Calculated properties

With r2SCAN, we obtain for a single H substituting for one O in amorphous Sn–Zn oxide of composition Sn:Zn = 1:1 (site-averaged value) (remark: a learned potential made the glass; not checked against measurements) a reaction energy per H of filling the vacancy from H2 gas (negative if favourable) (charge 0 when empty and +1 when filled, Fermi level at the conduction band minimum) of -0.30 eV and a reaction energy per H of filling the vacancy from H2 gas (negative if favourable) (charge +2 when empty and +1 when filled, Fermi level at the conduction band minimum) of -0.24 eV.
With HSE06, we obtain for a single H substituting for one O in amorphous In–Sn oxide of composition In:Sn = 9:1 (site-averaged value) (remark: a learned potential made the glass; not checked against measurements) a reaction energy per H of filling the vacancy from H2 gas (negative if favourable) (charge 0 when empty and +1 when filled, Fermi level at the conduction band minimum) of -0.78 eV and a reaction energy per H of filling the vacancy from H2 gas (negative if favourable) (charge +2 when empty and +1 when filled, Fermi level at the conduction band minimum) of 0.16 eV.
With HSE06, we obtain for a single H substituting for one O in amorphous In–Ga oxide of composition In:Ga = 1:5 (mean over 10 sampled sites with 3 Ga nearby) (remark: a learned potential made the glass; not checked against measurements) a reaction energy per H of filling the vacancy from H2 gas (negative if favourable) (charge +2 when empty and +1 when filled, Fermi level at the conduction band minimum) of -0.64 eV.